Formula & Space group & experiment & Theory & Calculated energy band gap [eV] \\
\hline
defect pyrochlore KO$_{3}$Ta & - & band gap = 4.6 eV (powder) & DD-RSH-CAM with spin-orbit coupling & 6.2 \\
InSnTe$_{2}$Zr$_{2}$ & P$\bar{4}$m2 & - & r²SCAN & 0.0 \\